Simulation summary

tetragonal RuNbTa in I4mm, no. 107 by r²SCAN => density of states within about 0.2 eV of the Fermi level 0.896 states/eV per atom, mean Fermi velocity 3.881 10⁵ m/s
orthorhombic Zr3Sc in Pmm2, no. 25, same cell size and shape as YZr3 by r²SCAN+D3(BJ) (remark: doubtful: the average over energy may be far from the value at the Fermi level itself, and can even change the other way) => density of states within about 0.2 eV of the Fermi level 0.884 states/eV per atom, mean Fermi velocity 2.630 10⁵ m/s
tetragonal ordered Hf0.5Zr1.5Ag in P4mm, no. 99 by r²SCAN+D3(BJ)-ATM => density of states within about 0.2 eV of the Fermi level 0.499 states/eV per atom
tetragonal AuMgBa in P4/nmm, no. 129 by r²SCAN+rVV10 => density of states within about 0.2 eV of the Fermi level 0.694 states/eV per atom
cubic GaNiRhSc in F-43m, no. 216 by HSE06 => density of states within about 0.2 eV of the Fermi level 0.579 states/eV per atom, mean Fermi velocity 4.948 10⁵ m/s, elastic constant C11 112.5 GPa, elastic constant C12 180.7 GPa, elastic constant C44 76.24 GPa
Ca2Pt2Sn in Immm by HSE06 => density of states within about 0.2 eV of the Fermi level 0.396 states/eV per atom, shear modulus (Hill average) 36.97 GPa, Young's modulus (Hill average) 96.57 GPa, Poisson's ratio (Hill average) 0.306, longitudinal speed of sound in a polycrystal 3.922 km/s, transverse speed of sound in a polycrystal 2.074 km/s
rhombohedral InNi3Al2 in R-3m, no. 166 by r²SCAN => density of states within about 0.2 eV of the Fermi level 0.420 states/eV per atom, Drude plasma energy (mean over directions) 4.330 eV, Drude plasma energy (in the basal plane) 3.091 eV, Drude plasma energy (along c) 6.093 eV, resistivity times mean free path, ρλ (mean over directions) 15.67 10⁻¹⁶ Ω m², resistivity times mean free path, ρλ (in the basal plane) 29.37 10⁻¹⁶ Ω m²
SrFeCoSi2 in I-4m2, +0.75% biaxial strain in the (001) plane by MS-B86bl => density of states within about 0.2 eV of the Fermi level 0.556 states/eV per atom, energy relative to the unstrained cell 1.247 meV/atom, mean in-plane stress, positive in tension 1.703 GPa
Sc3Ru2In3 in P-62m by HSE06 => density of states within about 0.2 eV of the Fermi level 0.582 states/eV per atom
tetragonal Rh6TaV in P4/mmm, no. 123 by optB86b-vdW => density of states within about 0.2 eV of the Fermi level 0.544 states/eV per atom
Mg3Cu2Tl in P4/mmm by WC => density of states within about 0.2 eV of the Fermi level 0.286 states/eV per atom
trigonal Al3InN3Sb in P3m1, no. 156 by LAK => density of states within about 0.2 eV of the Fermi level 0.114 states/eV per atom